Computed values

TiHfCAs (P-6m2) was studied in r2SCAN meta-GGA, where its ωp equals 4.06 eV, its r.m.s. Fermi speed equals 3.72 ×10⁵ m/s, its product of electrical resistivity ρ and carrier mean free path λ equals 11.9 ×10⁻¹⁶ Ω m², its smallest intraband plasma frequency equals 2.82 eV, its largest principal plasma frequency equals 4.55 eV and its best-axis ρλ equals 9.66 ×10⁻¹⁶ Ω m².

SnGeO3 (P2_1/c) was studied in r2SCAN+rVV10 (remark: elastically unstable), where its C11 equals 21.6 GPa, its C12 equals 7.6 GPa, its C13 equals 19.3 GPa, its C22 equals 16.7 GPa, its C23 equals 1.1 GPa and its C33 equals 144 GPa.

Within r2SCAN meta-GGA, SnMg2N (R-3m) is found to have a 5s-projected local density of states at the Fermi level per eV per tin atom of 0.069, a 5p-projected local density of states at the Fermi level per eV per tin atom of 0.68 and a 2p-projected local density of states at the Fermi level per eV per nitrogen atom of 0.12.

MnLi2O2F (P-1) was studied in r2SCAN+U, where its average Bader volume of Li equals 2.9 Å³, its average Bader volume of Mn equals 7.7 Å³, its average Bader volume of O equals 12.8 Å³ and its average Bader volume of F equals 14.2 Å³.

Within r2SCAN meta-GGA, NpCaRb2O6 (Fm-3m) is found to have a m(O) of 0.16 μB.

Within r2SCAN meta-GGA, Zn2NaK3F8 (P-3m1) is found to have a calculated band gap Eg of 5.50 eV.

Within r2SCAN+rVV10, C10H10AgF6N4PS (P2_12_12) is found to have a n(Ag 4d) per atom summed over filled states of 9.9, a mean energy of the filled silver 4d states measured from the valence band edge of -1.45 eV, a n(C 2p) per atom summed over filled states of 2.6, a mean energy of the filled carbon 2p states measured from the valence band edge of -5.56 eV, a n(P 3p) per atom summed over filled states of 0.8 and a mean energy of the filled phosphorus 3p states measured from the valence band edge of -8.30 eV.

Within r2SCAN+rVV10, Sn2PbSrBr8 (P2/m) is found to have an electron density-of-states effective mass of 1.3 m₀, an effective density of states at the conduction band edge at room temperature of 3.8e+19 per cm³, an energy separation to the next conduction band of 0.31 eV, an effective mass of holes of 0.87 m₀, a density of states effective mass of holes of 0.87 m₀ and a valence band effective density of states Nv at room temperature of 2.1e+19 per cm³.

TaZrSi (Pnma) was studied in r2SCAN meta-GGA, where its 450 nm reflectance equals 47 %, its 550 nm reflectance equals 50 %, its 633 nm reflectance equals 51 % and its 650 nm reflectance equals 52 %.

α-elemental iron was studied in r2SCAN meta-GGA, where its average Bader volume of Fe equals 11.8 Å³.

Within r2SCAN meta-GGA, Nb2La3P2N4 (I4/mmm) is found to have a Bader partial charge averaged over La sites of 1.81 e, a Bader partial charge averaged over Nb sites of 1.97 e, a Bader partial charge averaged over P sites of -1.38 e and a Bader partial charge averaged over N sites of -1.65 e.

Pd3Ag4 (C2/m) was studied in r2SCAN meta-GGA, where its resistivity–mean free path product along the worst axis equals 13.8 ×10⁻¹⁶ Ω m².